[r2SCAN] HfO2 (Pca21), (010) surface, polar orthorhombic structure, axes b < c < a, 20.1 Å slab, relaxed in the 1×1 cell, cut between atomic planes 0.71 Å apart, with O outermost on both sides (remark: may be a surface state): ionization energy from the highest occupied level = 7.41 eV